Computed values

DFT-r2SCAN predicts that Yb2Ni7 (space group R-3m) has a density of 10.26 g/cm³, an energy above competing phases of -2 meV/atom, a cohesive energy of 4.32 eV/atom and a states at Fermi level of 1.62 per eV per atom.

r2SCANh gives LiSrLa3MnO8 (space group Amm2) a band gap by r2SCANh of 3.37 eV and an excess of the least direct gap over the band gap by r2SCANh of 0.00 eV.

DFT-r2SCAN predicts that CdAs2O6 (space group P-31m) has an energy of formation of -1.4 eV/atom.

HSEsol gives Sr3BiO3Br3 (space group Pmm2) a theoretical band gap of 3.2 eV.

DD-RSH-CAM with spin-orbit coupling gives Al3PSe3 (space group Pc) a theoretical band gap of 2.6 eV.

DFT-HSE06 gives MgNiPtO4 (space group Imma) a theoretical least direct gap of 3.85 eV and a density of 7.42 g/cm³.

DFT-PBE predicts that AlOCl (space group Pmmn) has a net moment of 0.0 μB/atom.

r2SCAN+U gives perovskite CdVO3 (space group Pnma) a theoretical band gap of 0.5 eV.